First-principles data

We ran ωB97M-V/SMD//B3LYP-D4 on Si–N bond cleavage in Si(NH₂)₃-NHCH₃ (a cluster model of SiCN) by HF₂⁻ in aqueous solution (3 added explicit waters, c(etchant) = 1 mol/L, along the associative path) (remark: this method missed its lab check; the change with temperature is unreliable; ωB97M-V's Si-N barriers are far below those from measured etch rates) and found that its effective activation Gibbs energy at 80 °C (maximum rise above the lowest preceding minimum, reactants included) is 40.6 kJ/mol and its decadic logarithm of the Eyring–Polanyi rate per bond in s⁻¹ at 80 °C with etchant at 1 mol dm⁻³ is 6.9.
We ran DFT-HSE06 on Ca incorporated on the Al sublattice in aluminum arsenide (AlAs) (remark: not checked against measurements) and found that its no-phonon line energy for electron trapping by the defect in charge state 0 is 1.65 eV, its Franck-Condon shift dFC for capture of an electron by a center of charge 0 is 0.39 eV, its average phonon energy for electron capture in charge state 0 is 26 meV, its lower-bound Huang-Rhys factor for capture of an electron by the defect with charge 0 is 14.6, its classical activation energy for non-radiative electron capture by a centre of charge 0 is 1.04 eV and its photoluminescence peak energy for radiative recombination of a conduction-band electron with the defect in charge state 0 is 1.27 eV.
We ran DFT-r2SCAN on orthorhombic HfRhGe (space group Pnma) (b is the shortest and c the longest lattice vector) and found that its cell length a is 6.542 Å, its length of lattice vector b is 3.968 Å and its c lattice constant is 7.557 Å.
When the exchange equilibrium [Hf(OH)₆]^2- + H₃PO₄ <=> [Hf(HPO₄)(OH)₄(H₂O)]^2- + H₂O in aqueous medium (ligand, in any protonation state: phosphate) is calculated with ωB97M-V/SMD//B3LYP-D4 with no outer waters (remark: not checked against measurements, and ωB97M-V/SMD's mean absolute error on binding constants is 8.1 log units), the common logarithm of the reaction equilibrium constant at 25 °C is 21.7 and the standard-state reaction Gibbs free energy (25 °C) is -124.1 kJ/mol.
When a Si dangling bond (backed by one Ge, one O and one Si) with added Cl near the interface of HfO2/SiO2 on Si0.75Ge0.25(001) strained to Si (0.6 Å into the Si0.75Ge0.25 from interface 1, the upper (001) face of Si0.75Ge0.25 against SiO2) is calculated with DFT-r2SCAN (remark: one site in one model; shallow levels aren't counted; a lower structure may be missing), the thermodynamically stable charge state for all Fermi levels in the Si₀.₇₅Ge₀.₂₅ gap is 0.00 e.
We ran r²SCAN-D4//ωB97X-D3(BJ) on the gas-phase dissociative electron attachment e⁻ + PtMe → Pt + CH3⁻ (remark: not checked against measurements; a ground state's spin is unsure) and found that its thermodynamic threshold energy at 0 K is 3.10 eV.
We ran ωB97M-V//PBE0-D3(BJ) on the gas-phase reaction Al(allyl)Cl2 → AlCl2 + allyl (remark: not checked against measurements) and found that its bond-breaking enthalpy at 298 K is 287.1 kJ/mol, its reaction free energy at 298 K and 1 bar is 238 kJ/mol, its reaction free energy at 500 K and 1 bar is 203 kJ/mol and its reaction free energy at 700 K and 1 bar is 169 kJ/mol.
We ran B3LYP-D4/C-PCM on the aqueous-phase scission of the Si-O linkage by NH₃ in the Si(CH₃)₃-OSiH₃ cluster representing a low-κ SiCOH dielectric (3 added explicit waters, c(etchant) = 1 mol/L, along the associative path) (remark: this method missed its lab check) and found that its free energy rise between the two structures that determine the ωB97M-V barrier (25 °C) is 112.9 kJ/mol.
We ran HSE06 on r²SCAN+rVV10 geometries on hexagonal 4H-CdTiO₃ (relaxed to zero stress) (remark: not checked against measurements; the 4H hexagonal cell's phonons weren't tested) and found that its ΔE vs. perovskite is 176.8 meV per formula unit.
We ran a collision-limit estimate on ωB97M-V//PBE0-D3(BJ) on the gas-phase reaction Hf(OH)(OMe)3 → Hf(OH)(OMe)2 + OMe (remark: not checked against measurements) and found that its upper limit of log10 k∞ (k∞ in s⁻¹) at 200 °C is -34.5, its upper limit of log10 k∞ (k∞ in s⁻¹) at 300 °C is -25.2 and its upper limit of log10 k∞ (k∞ in s⁻¹) at 400 °C is -18.6.
We ran r²SCAN+rVV10 on rescaled rev-vdW-DF2 geometries on S_Al in Al₃Ti(110) (Al termination, depth 4.0 Å) (remark: the same calculation in rev-vdW-DF2 missed its lab check on pure metals) and found that its formation energy of substitutional S on the Al site relative to H₂S(g) − H₂(g) and Al(s) is -0.37 eV.
When an O atom (bonded to 3 Ga; 3.84 Å from the defect) at an O vacancy (charge 0; the missing O was bonded to 3 Ga; nearest metals Ga at 1.5 Å, Ga at 1.6 Å, Ga at 2.5 Å, Ga at 3.3 Å and Ga at 3.3 Å) in amorphous Ga2O3 is calculated with DFT-r2SCAN (remark: not checked against measurements; a learned potential made the glass; with the core hole its sign may differ), the initial-state O 1s core-level binding energy shift relative to the O average in the defect-free film is -0.10 eV and the O 1s binding energy shift in the initial-state approximation, relative to the same atom without the defect is -0.13 eV.